Simulation summary

According to G0W0@r²SCAN, orthorhombic Al2GaScO6 (space group Pna2_1) has a computed excess of the least direct gap over the band gap by G0W0, before the exciton of 0.00 eV.